compound, functional, remark, result
iridium adatom on molybdenum (211), transition-state theory on RPBE with r²SCAN+rVV10's prefactor, the same calculation in r2SCAN+rVV10 missed its lab check on barriers, single-path hopping rate in the most favorable direction at 25 °C 2400 s⁻¹; single-path hopping rate in the most favorable direction at 100 °C 150000 s⁻¹; single-path hopping rate in the most favorable direction at 250 °C 1.6e+07 s⁻¹; single-path hopping rate in the most favorable direction at 400 °C 2.1e+08 s⁻¹
a single Mo adatom on Ta(110) with Ga in a quarter of its top layer, transition-state theory on r²SCAN+rVV10, not checked against measurements; the added element's arrangement is assumed, single-path hopping rate in the most favorable direction at 25 °C 4.4e-12 s⁻¹; single-path hopping rate in the most favorable direction at 100 °C 3e-07 s⁻¹; single-path hopping rate in the most favorable direction at 250 °C 0.099 s⁻¹; single-path hopping rate in the most favorable direction at 400 °C 110 s⁻¹
"Mo/Nb(2 ML)/W(110) (single adatom, pseudomorphic film)", transition-state theory on RPBE with r²SCAN+rVV10's prefactor, not checked against measurements; the added element's arrangement is assumed, single-path hopping rate in the most favorable direction at 25 °C 1.6e+08 s⁻¹; single-path hopping rate in the most favorable direction at 100 °C 1e+09 s⁻¹; single-path hopping rate in the most favorable direction at 250 °C 8.6e+09 s⁻¹; single-path hopping rate in the most favorable direction at 400 °C 2.8e+10 s⁻¹
a single Rh adatom on Rh(111) with a quarter monolayer of C, transition-state theory on PBEsol, not checked against measurements; the search for paths was incomplete; the added element's arrangement is assumed, single-path hopping rate in the most favorable direction at 25 °C 2.4e-15 s⁻¹; single-path hopping rate in the most favorable direction at 100 °C 7.3e-10 s⁻¹; single-path hopping rate in the most favorable direction at 250 °C 0.0013 s⁻¹; single-path hopping rate in the most favorable direction at 400 °C 3.8 s⁻¹
single Cu adatom on the Cu_0.75Ge_0.25 surface alloy on Cu(111) (alloyed in the top layer only), transition-state theory on r²SCAN+rVV10, not checked against measurements; the added element's arrangement is assumed, single-path hopping rate in the most favorable direction at 25 °C 2.5e+10 s⁻¹; single-path hopping rate in the most favorable direction at 100 °C 5.7e+10 s⁻¹
"isolated Co_ad on Ru(0001) (biaxial tension, ε = 3%)", transition-state theory on RPBE with r²SCAN+rVV10's prefactor, not checked against measurements, single-path hopping rate in the most favorable direction at 25 °C 3.4e+07 s⁻¹; single-path hopping rate in the most favorable direction at 100 °C 3.4e+08 s⁻¹; single-path hopping rate in the most favorable direction at 250 °C 4.7e+09 s⁻¹; single-path hopping rate in the most favorable direction at 400 °C 2e+10 s⁻¹
a single Mn adatom on graphene, transition-state theory on PBEsol, "the same calculation in r2SCAN+rVV10 missed its lab check on barriers; the prefactor is assumed, and may be tenfold off; only a scale, as the barrier is under 3 kT", single-path hopping rate in the most favorable direction at 250 °C 7.8e+11 s⁻¹; single-path hopping rate in the most favorable direction at 400 °C 1.8e+12 s⁻¹
a single P adatom on monolayer MoS2, transition-state theory on rev-vdW-DF2 with r²SCAN+rVV10's prefactor, the same calculation in r2SCAN+rVV10 missed its lab check on barriers, single-path hopping rate in the most favorable direction at 25 °C 6200 s⁻¹; single-path hopping rate in the most favorable direction at 100 °C 260000 s⁻¹; single-path hopping rate in the most favorable direction at 250 °C 1.9e+07 s⁻¹; single-path hopping rate in the most favorable direction at 400 °C 2e+08 s⁻¹
nitrogen adatom on platinum (111), transition-state theory on RPBE with r²SCAN+rVV10's prefactor, the same calculation in r2SCAN+rVV10 missed its lab check on barriers, single-path hopping rate in the most favorable direction at 25 °C 1.8 s⁻¹; single-path hopping rate in the most favorable direction at 100 °C 660 s⁻¹; single-path hopping rate in the most favorable direction at 250 °C 550000 s⁻¹; single-path hopping rate in the most favorable direction at 400 °C 2.3e+07 s⁻¹
cobalt adatom on nickel (111), transition-state theory on RPBE, the same calculation in r2SCAN+rVV10 missed its lab check on barriers, single-path hopping rate in the most favorable direction at 25 °C 5.3e+10 s⁻¹; single-path hopping rate in the most favorable direction at 100 °C 1.1e+11 s⁻¹
molybdenum adatom on hafnium (0001), transition-state theory on RPBE with PBEsol's prefactor, "the same calculation in r2SCAN+rVV10 missed its lab check on barriers; functionals disagree on its spin; the slab's magnetism may be an artefact; only a scale, as the barrier is under 3 kT", single-path hopping rate in the most favorable direction at 250 °C 1.8e+11 s⁻¹; single-path hopping rate in the most favorable direction at 400 °C 3.1e+11 s⁻¹
individual tungsten atom adsorbed on Si(111) whose outermost atoms are each terminated by one chlorine atom, transition-state theory on PBEsol with r²SCAN+rVV10's prefactor, the same calculation in r2SCAN+rVV10 missed its lab check on barriers; a lower route may have been missed, single-path hopping rate in the most favorable direction at 25 °C 3.5e-21 s⁻¹; single-path hopping rate in the most favorable direction at 100 °C 1.6e-14 s⁻¹; single-path hopping rate in the most favorable direction at 250 °C 6.4e-07 s⁻¹; single-path hopping rate in the most favorable direction at 400 °C 0.010 s⁻¹
a single Ge adatom on Co(0001), transition-state theory on r²SCAN+rVV10 with RPBE's prefactor, this method missed its lab check on barriers, single-path hopping rate in the most favorable direction at 25 °C 1.1e+10 s⁻¹; single-path hopping rate in the most favorable direction at 100 °C 2.8e+10 s⁻¹
hydrogen adatom on silver (111), transition-state theory on RPBE with r²SCAN+rVV10's prefactor, the same calculation in r2SCAN+rVV10 missed its lab check on barriers, single-path hopping rate in the most favorable direction at 25 °C 2.4e+11 s⁻¹; single-path hopping rate in the most favorable direction at 100 °C 5.2e+11 s⁻¹
"single Ir adatom on bare CoSi2(111), ending in a Si-Co-Si trilayer", transition-state theory on r²SCAN+rVV10, this method missed its lab check on barriers, single-path hopping rate in the most favorable direction at 25 °C 2.1e-28 s⁻¹; single-path hopping rate in the most favorable direction at 100 °C 2.8e-20 s⁻¹; single-path hopping rate in the most favorable direction at 250 °C 5e-11 s⁻¹; single-path hopping rate in the most favorable direction at 400 °C 6.7e-06 s⁻¹
bismuth adatom on iridium (111), transition-state theory on PBEsol with r²SCAN+rVV10's prefactor, the same calculation in r2SCAN+rVV10 missed its lab check on barriers, single-path hopping rate in the most favorable direction at 25 °C 1.2e+08 s⁻¹; single-path hopping rate in the most favorable direction at 100 °C 8.2e+08 s⁻¹; single-path hopping rate in the most favorable direction at 250 °C 7.1e+09 s⁻¹; single-path hopping rate in the most favorable direction at 400 °C 2.3e+10 s⁻¹